Calculated properties

* non-crystalline titanium-tantalum-zirconium (60 at.% Ti, 20 at.% Ta and 20 at.% Zr): r²SCAN (remark: a learned potential made the glass; some cells are partly ordered; this method failed its lab check) total thermal conductivity at 600 K 9.87 W m⁻¹ K⁻¹
* nickel-tungsten-boron glass (50 at.% Ni, 10 at.% W and 40 at.% B): r²SCAN (remark: a learned potential made the glass; this method failed its lab check) total thermal conductivity at 600 K 8.98 W m⁻¹ K⁻¹
* W–Si–N glass (50 at.% W, 11 at.% Si and 39 at.% N): r²SCAN (remark: a learned potential made the glass; this method failed its lab check) total thermal conductivity at 600 K 5.39 W m⁻¹ K⁻¹
* non-crystalline Zr–Nb (79 at.% Zr and 21 at.% Nb): r²SCAN (remark: a learned potential made the glass; some cells are partly ordered; this method failed its lab check) total thermal conductivity at 100 K 2.31 W m⁻¹ K⁻¹, total thermal conductivity at 150 K 3.27 W m⁻¹ K⁻¹, total thermal conductivity at 200 K 4.19 W m⁻¹ K⁻¹, total thermal conductivity at 250 K 5.11 W m⁻¹ K⁻¹, total thermal conductivity at 400 K 7.90 W m⁻¹ K⁻¹, total thermal conductivity at 500 K 9.78 W m⁻¹ K⁻¹
* amorphous Mo57W43: r²SCAN (remark: a learned potential made the glass; some cells are partly ordered; this method failed its lab check) total thermal conductivity at 100 K 2.65 W m⁻¹ K⁻¹, total thermal conductivity at 150 K 3.80 W m⁻¹ K⁻¹, total thermal conductivity at 200 K 4.92 W m⁻¹ K⁻¹, total thermal conductivity at 250 K 6.02 W m⁻¹ K⁻¹, total thermal conductivity at 400 K 9.33 W m⁻¹ K⁻¹, total thermal conductivity at 500 K 11.6 W m⁻¹ K⁻¹
* non-crystalline W–Zr (68 at.% W and 32 at.% Zr): r²SCAN (remark: a learned potential made the glass; this method failed its lab check) total thermal conductivity at 600 K 10.6 W m⁻¹ K⁻¹
* non-crystalline Zr–Nb (54 at.% Zr and 46 at.% Nb): r²SCAN (remark: a learned potential made the glass; some cells are partly ordered; this method failed its lab check) total thermal conductivity at 600 K 12.5 W m⁻¹ K⁻¹
* non-crystalline Ti–Ta–W–B (30 at.% Ti, 23 at.% Ta, 15 at.% W and 32 at.% B): r²SCAN (remark: a learned potential made the glass; this method failed its lab check) total thermal conductivity at 100 K 1.59 W m⁻¹ K⁻¹, total thermal conductivity at 150 K 2.28 W m⁻¹ K⁻¹, total thermal conductivity at 200 K 2.95 W m⁻¹ K⁻¹, total thermal conductivity at 250 K 3.61 W m⁻¹ K⁻¹, total thermal conductivity at 400 K 5.58 W m⁻¹ K⁻¹, total thermal conductivity at 500 K 6.91 W m⁻¹ K⁻¹
* Zr–Ti–N glass (72 at.% Zr, 18 at.% Ti and 10 at.% N): r²SCAN (remark: a learned potential made the glass; some cells are partly ordered; this method failed its lab check) total thermal conductivity at 100 K 1.83 W m⁻¹ K⁻¹, total thermal conductivity at 150 K 2.58 W m⁻¹ K⁻¹, total thermal conductivity at 200 K 3.30 W m⁻¹ K⁻¹, total thermal conductivity at 250 K 4.02 W m⁻¹ K⁻¹, total thermal conductivity at 400 K 6.15 W m⁻¹ K⁻¹, total thermal conductivity at 500 K 7.60 W m⁻¹ K⁻¹
* Ti–N glass (69 at.% Ti and 31 at.% N): r²SCAN (remark: a learned potential made the glass; some cells are partly ordered; this method failed its lab check) total thermal conductivity at 100 K 1.61 W m⁻¹ K⁻¹, total thermal conductivity at 150 K 2.31 W m⁻¹ K⁻¹, total thermal conductivity at 200 K 2.94 W m⁻¹ K⁻¹, total thermal conductivity at 250 K 3.54 W m⁻¹ K⁻¹, total thermal conductivity at 400 K 5.28 W m⁻¹ K⁻¹, total thermal conductivity at 500 K 6.44 W m⁻¹ K⁻¹
* non-crystalline Cu–Ta–Zr (57 at.% Cu, 37 at.% Ta and 6 at.% Zr): r²SCAN (remark: a learned potential made the glass; the alloy has partly unmixed; this method failed its lab check) total thermal conductivity at 600 K 10.2 W m⁻¹ K⁻¹
* non-crystalline nickel-tantalum-boron (50 at.% Ni, 30 at.% Ta and 20 at.% B): r²SCAN (remark: a learned potential made the glass; this method failed its lab check) total thermal conductivity at 100 K 1.73 W m⁻¹ K⁻¹, total thermal conductivity at 150 K 2.45 W m⁻¹ K⁻¹, total thermal conductivity at 200 K 3.14 W m⁻¹ K⁻¹, total thermal conductivity at 250 K 3.83 W m⁻¹ K⁻¹, total thermal conductivity at 400 K 5.90 W m⁻¹ K⁻¹, total thermal conductivity at 500 K 7.31 W m⁻¹ K⁻¹
* amorphous Ta62B26N6Nb6: r²SCAN (remark: a learned potential made the glass; this method failed its lab check) total thermal conductivity at 600 K 8.34 W m⁻¹ K⁻¹
* non-crystalline Zr–Y (67 at.% Zr and 33 at.% Y): r²SCAN (remark: a learned potential made the glass; some cells are partly ordered; this method failed its lab check) total thermal conductivity at 100 K 1.75 W m⁻¹ K⁻¹, total thermal conductivity at 150 K 2.44 W m⁻¹ K⁻¹, total thermal conductivity at 200 K 3.11 W m⁻¹ K⁻¹, total thermal conductivity at 250 K 3.78 W m⁻¹ K⁻¹, total thermal conductivity at 400 K 5.80 W m⁻¹ K⁻¹, total thermal conductivity at 500 K 7.18 W m⁻¹ K⁻¹
* amorphous Cu75Y25: r²SCAN (remark: a learned potential made the glass; this method failed its lab check) total thermal conductivity at 100 K 2.64 W m⁻¹ K⁻¹, total thermal conductivity at 150 K 3.75 W m⁻¹ K⁻¹, total thermal conductivity at 200 K 4.82 W m⁻¹ K⁻¹, total thermal conductivity at 250 K 5.87 W m⁻¹ K⁻¹, total thermal conductivity at 400 K 8.99 W m⁻¹ K⁻¹, total thermal conductivity at 500 K 11.1 W m⁻¹ K⁻¹
* non-crystalline Zr–Ti–Al (63 at.% Zr, 24 at.% Ti and 13 at.% Al): r²SCAN (remark: a learned potential made the glass; this method failed its lab check) total thermal conductivity at 100 K 1.97 W m⁻¹ K⁻¹, total thermal conductivity at 150 K 2.79 W m⁻¹ K⁻¹, total thermal conductivity at 200 K 3.59 W m⁻¹ K⁻¹, total thermal conductivity at 250 K 4.38 W m⁻¹ K⁻¹, total thermal conductivity at 400 K 6.75 W m⁻¹ K⁻¹, total thermal conductivity at 500 K 8.33 W m⁻¹ K⁻¹
* amorphous Ni45Hf31P24: r²SCAN (remark: a learned potential made the glass; this method failed its lab check) total thermal conductivity at 100 K 1.32 W m⁻¹ K⁻¹, total thermal conductivity at 150 K 1.85 W m⁻¹ K⁻¹, total thermal conductivity at 200 K 2.37 W m⁻¹ K⁻¹, total thermal conductivity at 250 K 2.87 W m⁻¹ K⁻¹, total thermal conductivity at 400 K 4.36 W m⁻¹ K⁻¹, total thermal conductivity at 500 K 5.36 W m⁻¹ K⁻¹
* non-crystalline Ta–Si (77 at.% Ta and 23 at.% Si): r²SCAN (remark: a learned potential made the glass; this method failed its lab check) total thermal conductivity at 100 K 1.73 W m⁻¹ K⁻¹, total thermal conductivity at 150 K 2.43 W m⁻¹ K⁻¹, total thermal conductivity at 200 K 3.12 W m⁻¹ K⁻¹, total thermal conductivity at 250 K 3.79 W m⁻¹ K⁻¹, total thermal conductivity at 400 K 5.85 W m⁻¹ K⁻¹, total thermal conductivity at 500 K 7.26 W m⁻¹ K⁻¹
* non-crystalline Ca–Mg (55 at.% Ca and 45 at.% Mg): r²SCAN (remark: a learned potential made the glass; this method failed its lab check) total thermal conductivity at 100 K 4.12 W m⁻¹ K⁻¹, total thermal conductivity at 150 K 6.02 W m⁻¹ K⁻¹, total thermal conductivity at 200 K 7.90 W m⁻¹ K⁻¹, total thermal conductivity at 250 K 9.76 W m⁻¹ K⁻¹, total thermal conductivity at 400 K 15.3 W m⁻¹ K⁻¹, total thermal conductivity at 500 K 18.9 W m⁻¹ K⁻¹
* non-crystalline tantalum-nickel (80 at.% Ta and 20 at.% Ni): r²SCAN (remark: a learned potential made the glass; some cells are partly ordered; this method failed its lab check) total thermal conductivity at 100 K 2.06 W m⁻¹ K⁻¹, total thermal conductivity at 150 K 2.91 W m⁻¹ K⁻¹, total thermal conductivity at 200 K 3.73 W m⁻¹ K⁻¹, total thermal conductivity at 250 K 4.55 W m⁻¹ K⁻¹, total thermal conductivity at 400 K 7.03 W m⁻¹ K⁻¹, total thermal conductivity at 500 K 8.71 W m⁻¹ K⁻¹
* non-crystalline W–Zr–B (77 at.% W, 13 at.% Zr and 10 at.% B): r²SCAN (remark: a learned potential made the glass; this method failed its lab check) total thermal conductivity at 600 K 10.2 W m⁻¹ K⁻¹
* non-crystalline calcium-aluminum-gallium (60 at.% Ca, 20 at.% Al and 20 at.% Ga): r²SCAN (remark: a learned potential made the glass; this method failed its lab check) total thermal conductivity at 600 K 5.90 W m⁻¹ K⁻¹
* non-crystalline Mo–W–Ni–Si (38 at.% Mo, 18 at.% W, 13 at.% Ni and 31 at.% Si): r²SCAN (remark: a learned potential made the glass; this method failed its lab check) total thermal conductivity at 600 K 8.93 W m⁻¹ K⁻¹
* amorphous Ni67Ir22Ta11: r²SCAN (remark: a learned potential made the glass; some cells are partly ordered; this method failed its lab check) total thermal conductivity at 600 K 14.6 W m⁻¹ K⁻¹
* Ta–Hf–N glass (60 at.% Ta, 35 at.% Hf and 5 at.% N): r²SCAN (remark: a learned potential made the glass; some cells are partly ordered; this method failed its lab check) total thermal conductivity at 100 K 1.90 W m⁻¹ K⁻¹, total thermal conductivity at 150 K 2.68 W m⁻¹ K⁻¹, total thermal conductivity at 200 K 3.45 W m⁻¹ K⁻¹, total thermal conductivity at 250 K 4.21 W m⁻¹ K⁻¹, total thermal conductivity at 400 K 6.55 W m⁻¹ K⁻¹, total thermal conductivity at 500 K 8.14 W m⁻¹ K⁻¹
* non-crystalline W–Ni (61 at.% W and 39 at.% Ni): r²SCAN (remark: a learned potential made the glass; some cells are partly ordered; this method failed its lab check) total thermal conductivity at 600 K 11.4 W m⁻¹ K⁻¹
* non-crystalline calcium-aluminum-gallium (60 at.% Ca, 30 at.% Al and 10 at.% Ga): r²SCAN (remark: a learned potential made the glass; this method failed its lab check) total thermal conductivity at 100 K 1.29 W m⁻¹ K⁻¹, total thermal conductivity at 150 K 1.81 W m⁻¹ K⁻¹, total thermal conductivity at 200 K 2.31 W m⁻¹ K⁻¹, total thermal conductivity at 250 K 2.81 W m⁻¹ K⁻¹, total thermal conductivity at 400 K 4.30 W m⁻¹ K⁻¹, total thermal conductivity at 500 K 5.32 W m⁻¹ K⁻¹
* non-crystalline Cu–Y (62 at.% Cu and 38 at.% Y): r²SCAN (remark: a learned potential made the glass; this method failed its lab check) total thermal conductivity at 100 K 2.15 W m⁻¹ K⁻¹, total thermal conductivity at 150 K 3.06 W m⁻¹ K⁻¹, total thermal conductivity at 200 K 3.95 W m⁻¹ K⁻¹, total thermal conductivity at 250 K 4.83 W m⁻¹ K⁻¹, total thermal conductivity at 400 K 7.44 W m⁻¹ K⁻¹, total thermal conductivity at 500 K 9.16 W m⁻¹ K⁻¹
* non-crystalline W–Ni (71 at.% W and 29 at.% Ni): r²SCAN (remark: a learned potential made the glass; some cells are partly ordered; this method failed its lab check) total thermal conductivity at 600 K 11.5 W m⁻¹ K⁻¹
* Ta–Si–N glass (36 at.% Ta, 14 at.% Si and 50 at.% N): r²SCAN (remark: a learned potential made the glass; this method failed its lab check) total thermal conductivity at 600 K 2.67 W m⁻¹ K⁻¹
* non-crystalline W–Mo (64 at.% W and 36 at.% Mo): r²SCAN (remark: a learned potential made the glass; some cells are partly ordered; this method failed its lab check) total thermal conductivity at 600 K 13.2 W m⁻¹ K⁻¹
* non-crystalline Zr–Nb–B (68 at.% Zr, 22 at.% Nb and 10 at.% B): r²SCAN (remark: a learned potential made the glass; this method failed its lab check) total thermal conductivity at 600 K 10.8 W m⁻¹ K⁻¹